Computed values

HfNb2VN4 (P3m1), neutral Nb vacancy (site 1 of 2), 32-atom cell by LDA -> density of states within about 0.4 eV of the Fermi energy 0.391 states/eV per atom